calcium lanthanum iron carbide Ca3LaFe4C4 [I4mm] / vdW-DF3-opt1 / DOS within ~0.4 eV of E_F 0.795 states/eV per atom
Ni-Pd-Cd compound Ni3PdCd8 [Pm-3m], on the lattice of Ni3PdIn8 / DFT (PBEsol) (remark: doubtful) / DOS within ~0.4 eV of E_F 0.459 states/eV per atom